DFT results

low-density amorphous InGaZnO4 (5.53 g/cm³) containing one interstitial O2 molecule, void-adjacent site whose q = 0 configuration is triplet O2 with neither O metal-bound / DD-PBE0 (remark: a learned potential made the glass; not checked against measurements, and a related check on crystals missed; one site in one model; includes a lasting rearrangement of the glass) / (0/2-) charge transition level below the CBM: 1.18 eV / (0/-) charge transition level below the CBM: 1.58 eV / (-/2-) charge transition level below the CBM: 0.78 eV